Computed values

NdSe₂ in P2₁/c, #14 | r²SCAN+rVV10 | electron effective mass along [001]: 0.31 m_e | electron effective mass along b: 0.31 m_e | a-axis electron effective mass: 0.59 m_e
Y₃Co₂Zn₉ in Immm, #71 | r²SCAN | magnetic moment: 0.00 Bohr magnetons per atom
HfNb₂Ga₂ in P4/mbm, #127 | r²SCAN | N_5d(E_F) of Hf in states/(eV·Hf atom): 0.70 | N_4d(E_F) of Nb in states/(eV·Nb atom): 0.96 | N_4s(E_F) of Ga in states/(eV·Ga atom): 0.006 | N_4p(E_F) of Ga in states/(eV·Ga atom): 0.10
Li₅GaS₄ in P2₁/m, #11 | r²SCAN | m_h* (2° from a*): 0.37 m_e | hole mass 2° off the c-axis: 2.4 m_e | m*_h,b: 3.0 m_e